Simulation summary

rev-vdW-DF2 gives HfSeTe (P3m1) an average DOS within approximately ±0.2 eV of the Fermi level of 0.147 states/eV per atom. PBEsol gives neutral antisite Pt on the Ru sublattice (Pt_Ru) in Ru3Pt (Pm-3m) (32-atom cell) an average DOS within approximately ±0.4 eV of the Fermi level of 1.030 states/eV per atom. r2SCAN predicts that a GeSi2C2Sn(100) slab (I-4m2) (6.9 Å film) has an electron work function of 4.6 eV. PBE gives the (311) surface of α-Sn (Fd-3m) (12.0 Å film, hydrogen-capped) a conduction band minimum below the vacuum level of 4.5 eV. PBE+D3(BJ) predicts that N replacing Se (N_Se) (site 2 of 2) in WMo3S6Se2 (P3m1) (16.7% N) has a lattice constant a of 3.169 Å, a c of 24.42 Å, a mean dopant-site bond length (CN = 3) of 1.993 Å and a per-atom volume change ΔV/V0 of -1.166 %. PBEsol predicts that the (101) surface of CuO (P42/mmc) (10.1 Å film) has an electron work function of 5.4 eV. Experiment gives CuO (C2/c) a work function of 5.34 eV (photoemission). PBEsol predicts that Ga3Al3As2N4 (Cm) (remark: doubtful) has a hole effective mass (harmonic mean over directions) of 0.833 mₑ. PBEsol gives the (010) surface of Hf3ZrCN (Amm2) (11.3 Å film) an average DOS within approximately ±0.2 eV of the Fermi level of 0.725 states/eV per atom.